First-principles data

Q: What does r2SCAN give for cubic Ba$_{4}$Al$_{3}$B$_{3}$O$_{13}$ [P-43n, no. 218]?
A: The ΔE$_{f}$ is -3.02 eV atom⁻¹.

Q: What does r2SCAN give for tetragonal BaGa$_{2}$Se$_{4}$ [P4/nbm, no. 125]?
A: The ΔE$_{f}$ is -1.28 eV atom⁻¹.

Task: estimate the r2SCAN+rVV10 result for hexagonal RbYSe$_{2}$ [P6$_{3}$/mmc, no. 194].
Answer: cell volume per atom 30.2 Å³/atom

Task: estimate the r2SCAN+U result for monoclinic CuCo(SeO$_{3}$)$_{2}$ [P2$_{1}$/c, no. 14].
Answer: cell volume per atom 11.5 Å³/atom